r2SCAN predicts that rhombohedral Ba$_{2}$BiSbO$_{6}$ has a DOS effective mass m$_{d}$* of the conduction band of 0.77 mₑ, an effective density of states in the conduction band at room temperature of 1.7e+19 cm^-3, an energy separation between the two lowest conduction bands of 2.29 eV, an effective mass (holes) of 0.81 mₑ, a density-of-states mass m$_{d}$* for holes of 3.0 mₑ and an effective density of states in the valence band at room temperature of 1.3e+20 cm^-3.
r2SCAN predicts that collinsite (Ca$_{2}$Mg(PO$_{4}$)$_{2}$·2H$_{2}$O) has a DOS effective mass m$_{d}$* of the conduction band of 0.49 mₑ, an effective density of states in the conduction band at room temperature of 8.7e+18 cm^-3, an energy separation between the two lowest conduction bands of 0.98 eV, an effective mass (holes) of 3.8 mₑ, a density-of-states mass m$_{d}$* for holes of 3.7 mₑ and an effective density of states in the valence band at room temperature of 1.8e+20 cm^-3.
r2SCAN gives GdErO2Se (P3m1) a DOS effective mass m$_{d}$* of the conduction band of 1.0 mₑ, an effective density of states in the conduction band at room temperature of 2.5e+19 cm^-3, an energy offset of the next same-spin conduction band of 0.07 eV, an effective mass (holes) of 0.82 mₑ, a density-of-states mass m$_{d}$* for holes of 2.1 mₑ and an effective density of states in the valence band at room temperature of 7.5e+19 cm^-3.
r2SCAN gives Rb$_{2}$Co$_{2}$PdS$_{4}$ (C2/m) a DOS effective mass m$_{d}$* of the conduction band of 3.2 mₑ, an effective density of states in the conduction band at room temperature of 1.4e+20 cm^-3, an energy offset of the next same-spin conduction band of 0.02 eV, an effective mass (holes) of 15 mₑ, a density-of-states mass m$_{d}$* for holes of 12 mₑ and an effective density of states in the valence band at room temperature of 1.1e+21 cm^-3.
r²SCAN+rVV10 gives selenium disulfide (SeS$_{2}$) (P1) a DOS effective mass m$_{d}$* of the conduction band of 3.7 mₑ, an effective density of states in the conduction band at room temperature of 1.8e+20 cm^-3, an energy separation between the two lowest conduction bands of 0.45 eV, an effective mass (holes) of 1.6 mₑ, a density-of-states mass m$_{d}$* for holes of 2.2 mₑ and an effective density of states in the valence band at room temperature of 8.1e+19 cm^-3.
r²SCAN+U predicts that TlIn2UI6 (R3) has a DOS effective mass m$_{d}$* of the conduction band of 1.8 mₑ, an effective density of states in the conduction band at room temperature of 6.2e+19 cm^-3, an energy offset of the next same-spin conduction band of 0.11 eV, an absolute energy difference between the majority- and minority-spin conduction band edges of 0.38 eV, an effective mass (holes) of 7.0 mₑ and a density-of-states mass m$_{d}$* for holes of 4.6 mₑ.
r2SCAN gives CsNaThO$_{3}$ (P2$_{1}$/m) a DOS effective mass m$_{d}$* of the conduction band of 0.59 mₑ, an effective density of states in the conduction band at room temperature of 1.1e+19 cm^-3, an energy separation between the two lowest conduction bands of 0.70 eV, an effective mass (holes) of 5.6 mₑ, a density-of-states mass m$_{d}$* for holes of 6.8 mₑ and an effective density of states in the valence band at room temperature of 4.5e+20 cm^-3.
r2SCAN gives BaCuZnF$_{7}$ (P2$_{1}$/c) a DOS effective mass m$_{d}$* of the conduction band of 21 mₑ, an effective density of states in the conduction band at room temperature of 2.4e+21 cm^-3, an energy offset of the next same-spin conduction band of 0.00 eV, an effective mass (holes) of 25 mₑ, a density-of-states mass m$_{d}$* for holes of 19 mₑ and an effective density of states in the valence band at room temperature of 2e+21 cm^-3.
r2SCAN gives RbV$_{2}$SbO$_{8}$ (C2/m) a DOS effective mass m$_{d}$* of the conduction band of 8.8 mₑ, an effective density of states in the conduction band at room temperature of 6.6e+20 cm^-3, an energy separation between the two lowest conduction bands of 0.61 eV, an effective mass (holes) of 3.8 mₑ, a density-of-states mass m$_{d}$* for holes of 6.4 mₑ and an effective density of states in the valence band at room temperature of 4.1e+20 cm^-3.
r2SCAN predicts that magnesium gallate (MgGa$_{2}$O$_{4}$) (R3m) has a DOS effective mass m$_{d}$* of the conduction band of 0.28 mₑ, an effective density of states in the conduction band at room temperature of 3.8e+18 cm^-3, an energy separation between the two lowest conduction bands of 3.04 eV, an effective mass (holes) of 4.3 mₑ, a density-of-states mass m$_{d}$* for holes of 4.6 mₑ and an effective density of states in the valence band at room temperature of 2.5e+20 cm^-3.
r²SCAN+rVV10 predicts that C$_{22}$H$_{8}$F$_{14}$N$_{2}$O$_{4}$ (P-1) has a DOS effective mass m$_{d}$* of the conduction band of 4.7 mₑ, an effective density of states in the conduction band at room temperature of 2.6e+20 cm^-3, an energy separation between the two lowest conduction bands of 1.59 eV, an effective mass (holes) of 17 mₑ, a density-of-states mass m$_{d}$* for holes of 11 mₑ and an effective density of states in the valence band at room temperature of 9.4e+20 cm^-3.
r²SCAN+U+rVV10 predicts that TlScVCl$_{6}$ (P-31c) has a DOS effective mass m$_{d}$* of the conduction band of 8.5 mₑ, an effective density of states in the conduction band at room temperature of 6.2e+20 cm^-3, an energy offset of the next same-spin conduction band of 0.01 eV, a density-of-states mass m$_{d}$* for holes of 25 mₑ, an effective density of states in the valence band at room temperature of 3.2e+21 cm^-3 and an energy separation to the next valence band of the same spin of 0.00 eV.
r²SCAN+rVV10 predicts that C$_{11}$H$_{11}$N$_{3}$O$_{4}$ (P-1) has a DOS effective mass m$_{d}$* of the conduction band of 6.0 mₑ, an effective density of states in the conduction band at room temperature of 3.7e+20 cm^-3, an energy separation between the two lowest conduction bands of 0.00 eV, an effective mass (holes) of 35 mₑ, a density-of-states mass m$_{d}$* for holes of 17 mₑ and an effective density of states in the valence band at room temperature of 1.7e+21 cm^-3.
r2SCAN predicts that Rb$_{2}$SrCr$_{2}$O$_{8}$ (R-3m) has a DOS effective mass m$_{d}$* of the conduction band of 7.9 mₑ, an effective density of states in the conduction band at room temperature of 5.6e+20 cm^-3, an energy separation between the two lowest conduction bands of 0.11 eV, an effective mass (holes) of 3.5 mₑ, a density-of-states mass m$_{d}$* for holes of 5.1 mₑ and an effective density of states in the valence band at room temperature of 2.9e+20 cm^-3.
r2SCAN gives Na$_{2}$Ag$_{2}$HfSe$_{4}$ (C2/m) a DOS effective mass m$_{d}$* of the conduction band of 1.1 mₑ, an effective density of states in the conduction band at room temperature of 3e+19 cm^-3, an energy separation between the two lowest conduction bands of 0.65 eV, an effective mass (holes) of 0.55 mₑ, a density-of-states mass m$_{d}$* for holes of 0.95 mₑ and an effective density of states in the valence band at room temperature of 2.3e+19 cm^-3.
r²SCAN+rVV10 predicts that BaAc$_{2}$MnS$_{5}$ (I4/mcm) has a DOS effective mass m$_{d}$* of the conduction band of 0.54 mₑ, an effective density of states in the conduction band at room temperature of 9.8e+18 cm^-3, an energy offset of the next same-spin conduction band of 0.15 eV, an effective mass (holes) of 2.8 mₑ, a density-of-states mass m$_{d}$* for holes of 6.8 mₑ and an effective density of states in the valence band at room temperature of 4.5e+20 cm^-3.